Simulation summary

a learned potential, in random cells that it relaxed and DFT didn't gives LaIr2Al in R-3m (pair: Al Ir) an E_ord (MLIP energies, cells relaxed with the MLIP and not DFT) of 219 meV per atom. a learned potential, in random cells that it relaxed and DFT didn't gives Li2Mg2In in R3m, #160 (pair: Li Mg) an E_ord (MLIP energies, cells relaxed with the MLIP and not DFT) of -6 meV per atom.